DFT results

amorphous InGaZnO4 of low density (5.24 g/cm³), O atom (bonded to 2 In and 2 Ga; to 2 In and 1 Ga without the defect; 3.18 Å from the defect) at interstitial H (charge -1; as a hydroxyl; nearest metals Ga at 2.4 Å, Zn at 2.8 Å, In at 2.9 Å, Ga at 3.0 Å and Ga at 3.2 Å) | DFT-r2SCAN (remark: not checked against measurements; a learned potential made the glass; it may ionize in a larger cell; metals trap two of the electrons, and in HSE06 such forms are almost never as stable as charge +1; includes a lasting rearrangement of the glass; without the cell's charged background, about 0.2 eV higher per unit of positive charge; with the core hole its sign may differ) | initial-state O 1s binding-energy shift (relative to its element's mean in the defect-free film) 0.03 eV | initial-state O 1s binding-energy shift (relative to the same atom without the defect) 0.11 eV